polar orthorhombic ZrO2 (space group Pca2₁), (101) growth plane, -3% biaxial strain by r2SCAN+rVV10 -> average polar anion displacement relative to the fluorite structure 0.312 Å, average in-plane stress (positive = tensile, negative = compressive) -12.7 GPa
vacancy-compensated Gd-doped Pca2₁ HfO2, Gd on 6.25% of cation sites and vacancies on 1.56% of O sites, (111) film, in-plane biaxial strain -3%, a single quasi-random Hf30Gd2O63 configuration by r2SCAN+rVV10 -> average polar anion displacement relative to the fluorite structure 0.284 Å